Calculated properties

A P atom occupying a Se lattice site (P_Se) (next to 3 Ti) in a sheet of TaTi₂Se₆ (16.7% P) was studied in r2SCAN (remark: doubtful), where its work function equals 5.54 eV.
The (010) surface plane of monoclinic SnGe₂STe₂ (Cm, No. 8) (6.3 Å film) was studied in PBE, where its surface energy equals 0.30 J/m².
monoclinic CuGaSeTe (Cc, No. 9) was studied in MACE-MPA-0 (machine-learned potential), where its formation energy equals -0.39 eV per atom.
The (010) surface plane of orthorhombic ordered ThSi₀.₅Ge₀.₅ (Pmc2₁, No. 26) (5.9 Å film) was studied in PBEsol, where its density of states within about 0.2 eV of the Fermi level equals 1.176 states/eV per atom.
monoclinic La₃LuO₆ (Cm, No. 8) was studied in LDA (remark: without LO-TO splitting), where its highest zone-center phonon equals 558 cm⁻¹.
The (001) surface plane of orthorhombic FeS (Pnma, No. 62) (11.1 Å film) was studied in optB86b-vdW (remark: doubtful: it includes the strain energy of another functional's geometry), where its surface energy equals 0.92 J/m².
hexagonal TaNb₂N₃ (P6̄2m, No. 189) was studied in PBE, where its density of states within about 0.4 eV of the Fermi level equals 0.105 states/eV per atom.
Within WC, the (010) surface of Nb2AsP (Pc) (14.3 Å film) is found to have an electron affinity of 3.87 eV.
The (010) surface plane of orthorhombic Fe₅Ni (Cmmm, No. 65) (7.8 Å film) was studied in AM05, where its density of states within about 0.2 eV of the Fermi level equals 1.073 states/eV per atom, its spin polarisation near the Fermi level equals -11.94 % and its largest spin moment on one atom equals 2.756 μB.
Within PBE, the (110) surface plane of CsCl-type CoAl (4.0 Å film) is found to have a density of states within about 0.2 eV of the Fermi level of 1.432 states/eV per atom.
Within PBE, the neutral O vacancy (V_O) in rhombohedral MgNiO₂ (R3̄m, No. 166) (28-atom cell) is found to have a net spin moment of the cell of 12 μB and a largest spin moment on one atom of 1.542 μB.
The (010) surface of CoPtGeSi (Pmc21) (12.1 Å film) was studied in r2SCAN, where its work function equals 4.65 eV.
Within HSE06+D3(BJ), the (11-20) surface of HgZnSeTe (P3m1) (8.6 Å film) is found to have an electron affinity of 4.09 eV.
A sheet of H2MgO2 was studied in PBEsol, where its mean in-plane Young's modulus of the sheet equals 66.42 N/m.
Within PBE, a (110) slab of RuAl (about 11 Å thick, with Si for the outermost Al) is found to have a work function of 4.76 eV.
Within PBE, the (010) surface plane of orthorhombic SiO₂ (Pna2₁, No. 33) (10.7 Å film) is found to have a theoretical band gap of 3.67 eV. Experimentally, bulk SiO2 (amorphous, fused silica) has a band gap of 9.0 eV (298 K).
hexagonal BaGa₅ (P6/mmm, No. 191) was studied in r2SCAN, where its volume equals 22.3 Å³ per atom.
Within PBEsol, rhombohedral ordered Sn₀.₂₅Si₀.₂₅Ge₀.₅ (R3m, No. 160) is found to have a volume of 24.8 Å³ per atom.
hexagonal ScGa₃C₃ (P6₃/mmc, No. 194) was studied in PBE, where its lattice constant a equals 3.391 Å and its lattice constant c equals 17.33 Å.
Cs6CuAgO2 (P-6m2) was studied in LDA, where its electron effective mass equals 0.57 electron masses.
W5S6Se4 (Cm) was studied in PET-OMAD-S+D3(BJ) (machine-learned potential), where its lowest optical phonon at the zone centre (negative if imaginary) equals 55.78 cm⁻¹.
orthorhombic Cs₂Y₂Hg₂Se₅S (Amm2, No. 38) was studied in MACE-MPA-0 (machine-learned potential), where its shear modulus (Hill average) equals 14.33 GPa, its Young's modulus (Hill average) equals 35.82 GPa, its highest zone-centre vibration of the computed cell equals 217.9 cm⁻¹, its energy of mixing from CsYHgSe3 and CsYHgS3 in the Cmcm structure equals 6.261 meV/atom, its Poisson's ratio (Hill average) equals 0.250 and its longitudinal speed of sound in a polycrystal equals 2.809 km/s.
Within PBEsol, the (110) surface plane of L10 CoNi (P4/mmm, No. 123) (6.9 Å film) is found to have a work function of 4.84 eV.
A two-dimensional crystal of rhombohedral WSTe (R3m, No. 160) (1 layer) was studied in rev-vdW-DF2, where its cleavage energy equals 0.49 J/m².
Within HSE06, the (100) surface plane of tetragonal InGa₂As₃ (I4̄m2, No. 119) (10.4 Å film) is found to have a theoretical band gap of 1.36 eV.
An In atom occupying a Mg lattice site (In_Mg) (site 3 of 4) in trigonal Ca₂Mg₄AsBi₃ (P3m1, No. 156) (8.33% In) was studied in r2SCAN (remark: doubtful), where its net spin moment of the cell equals 0.334 μB and its largest spin moment on one atom equals 0.056 μB.
A Ga atom occupying a Si lattice site (Ga_Si) (site 7 of 8) in monoclinic Si₄GeC (Pm, No. 6) (1 in 24) was studied in PBE (remark: doubtful: it includes the strain energy of another functional's geometry), where its substitution energy equals -0.44 eV.
Within PBE, the neutral Ge vacancy (V_Ge) (site 6 of 11) in trigonal Ge₁₁Si (P3m1, No. 156) (48-atom cell) is found to have a mean outward shift of the defect site's first shell of neighbours of -0.183 Å and a largest shift of a host atom of 0.576 Å.
Within PBE+D3(BJ), the neutral Rb vacancy (V_Rb) in rhombohedral RbKSn₂O₃ (R3̄m, No. 166) (under +1% of biaxial strain in the (0001) plane (on the ordered crystal's own axes), 28-atom cell) is found to have a theoretical widest gap near the Fermi level of 1.316 eV and a theoretical gap between filled and empty levels of 0.000 eV.
Within r2SCAN, monoclinic ordered WS₁.₅Se₀.₅ (Cm, No. 8) is found to have a theoretical smallest direct gap of 1.702 eV.
Within EAM (force field), the (010) surface of TiW4 (Fmmm) (6.7 Å film) is found to have a surface energy of 2.30 J/m².
The (010) surface plane of monoclinic Ga₂Se₃ (5.8 Å film) was studied in PBEsol, where its theoretical band gap equals 1.38 eV. Measurements on bulk Ga2Se3 (β, Cc) find a band gap of 1.98 eV (300 K, electrical).